First-principles data

cerium beryllium chromium sulfide (Ce₃BeCrS₇) [P6₃], (101̄1) surface, S termination above half a plane of S and Cr; r²SCAN; work function: 5.17 eV
Hf8C5N3 [R-3m], (0001) surface, ending in CN (out of CN3) over 4 Hf; r²SCAN; work function: 5.47 eV
C15 Al₂U, (110) surface, UAl termination above Al; r²SCAN; work function: 3.51 eV
magnesium nickel rhodium boride (Mg₂NiRh₅B₂) [P4/mbm], (110) surface, MgRh₂ termination above B; r²SCAN; work function: 4.52 eV
zirconium iridium boride (ZrIr₃B₄) [P6₃/m], (0001) surface, half a plane of B termination above ZrIr₃B₃; r²SCAN; work function: 4.74 eV
Cu2Sb-type AsFeMn, (001) surface, Mn termination above As; r²SCAN; work function: 3.43 eV
Co3Ru [P-6m2], (10-10) surface, ending in CoRu over 2 Co; r²SCAN; work function: 4.56 eV
intermetallic Hf₂Ni₃Rh₃ [Pmmm], (001) surface, HfNi termination above 2 Rh; r²SCAN; work function: 4.15 eV
intermetallic SrCu₂Ga [R3̄m], (0001) surface, Cu termination above Ga; r²SCAN; work function: 4.62 eV
intermetallic La₃AgZn₂ [P4/mmm], (001) surface, half a plane of Ag termination above La; r²SCAN; work function: 3.69 eV
F₅SVZn [P1̄], (010) surface, F (out of 3 F) termination above S; r²SCAN; work function: 5.91 eV
palladium boride (Pd₅B₂) [C2/c], (100) surface, half a plane of Pd termination above Pd and B; r²SCAN; work function: 4.54 eV
magnesium nickel phosphide (Mg₂Ni₃P) [R3̄m], (011̄2) surface, NiP termination above Mg; r²SCAN; work function: 4.27 eV
intermetallic GdV₂Al₂₀ [Fd3̄m], (111) surface, half a plane of Gd termination above 3 Al; r²SCAN; work function: 4.15 eV
intermetallic PtGa [P2₁3], (100) surface, PtGa termination above PtGa; r²SCAN; work function: 4.62 eV
platinum aluminum silicide (PtAlSi) [F4̄3m], (100) surface, half a plane of Pt termination above AlSi; r²SCAN; work function: 4.71 eV
SrPtAuSn2 [P4/nmm], (001) surface, ending in Sr over Sn; r²SCAN; work function: 2.23 eV
Cu₂HgSSe₃Sn [Cm], (111̄) surface, S termination above Cu; r²SCAN; work function: 6.00 eV
intermetallic YPtSn [P6̄2m], (112̄1) surface, PtSn termination above Y; r²SCAN; work function: 4.23 eV
Bi₄La₈SbTe₃ [R3̄m], (101̄1) surface, half a plane of La termination above Bi₂SbTe; r2SCAN+rVV10; work function: 1.98 eV
intermetallic La₂CuAl₇ [P4mm], (112) surface, Al termination above Al and La₂Al₄; r²SCAN; work function: 4.07 eV
intermetallic MnRhBi₃ [Cmmm], (130) surface, Bi termination above Bi and Rh; r2SCAN+rVV10; work function: 3.99 eV
titanium zinc carbide (Ti₃ZnC) [Pm3̄m], (100) surface, TiZn termination above Ti₂C; r²SCAN; work function: 3.24 eV
tantalum selenide (Ta₂Se) [P4/nmm], (001) surface, Se termination above Ta; r2SCAN+rVV10; work function: 3.75 eV
platinum sulfide (PtS) [P4₂/m], (001) surface, half a plane of Pt termination above 2 S; r²SCAN; work function: 5.82 eV
Ag3FeF8 [P1], (010) surface, ending in F over AgF; r²SCAN; work function: 7.11 eV
barium platinum oxide (Ba₂Pt₃O₈) [C2/m], (111) surface, O termination above PtO; r²SCAN; work function: 4.63 eV
lead selenide (PbSe₂) [I4/mcm], (112) surface, Se termination above Pb₂Se₂; r2SCAN+rVV10; work function: 4.49 eV
Hf2Co2Ir2GaAl [P-4m2], (001) surface, ending in half a plane of CoIr over HfGa; r²SCAN; work function: 4.15 eV
intermetallic PdPtAgZn [P4mm], (101) surface, half a plane of Pd termination above Zn; r²SCAN; work function: 4.51 eV
praseodymium titanium antimonide (Pr₃TiSb₅) [P6₃/mcm], (0001) surface, half a plane of TiSb₂ termination above Pr₃Sb₃; r2SCAN+rVV10; work function: 3.86 eV
calcium iridium germanide (CaIrGe₃) [I4mm], (001) surface, Ir termination above 2 Ge; r²SCAN; work function: 4.85 eV